DFT-LDA gives a 3-layer stack of α-In2Se3 (fourfold side down) in AbBcA BaAcB AbBcA stacking (sites lettered from the bottom, anions in capitals) (remark: not checked against measurements) a cell parameter a (kept at the isolated-layer value) of 3.982 Å.
DFT-LDA gives an 8-layer stack of MoSe2 in AbA BcB CaC AbA BcB CaC AbA BcB stacking (sites lettered from the bottom, anions in capitals) (remark: not checked against measurements) a cell parameter a (kept at the isolated-layer value) of 3.244 Å, an electrostatic potential of the top vacuum region relative to the bottom one of -483.7 mV and a 2D polarization Pz (+z upward, normal to the layers) of -4.283 pC/m.
rev-vdW-DF2 gives a 4-layer stack of InSe in AbbA BccB CaaC AbbA stacking (stacking notation starts at the bottom, capitals mark anions) (remark: not checked against measurements) a cell parameter a (kept at the isolated-layer value) of 4.035 Å, an interlayer binding energy per unit area per interface of 15.87 meV/Å², an electrostatic potential of the top vacuum region relative to the bottom one of -20.2 mV and a 2D polarization Pz (+z upward, normal to the layers) of -0.179 pC/m.
DFT-LDA gives a 3-layer H-MoTe2 slab in the AbA/CaC/AbA configuration (stacking notation starts at the bottom, capitals mark anions) (remark: not checked against measurements) a cell parameter a (kept at the isolated-layer value) of 3.465 Å, an electrostatic potential of the top vacuum region relative to the bottom one of 0.0 mV and a 2D polarization Pz (+z upward, normal to the layers) of 0.000 pC/m.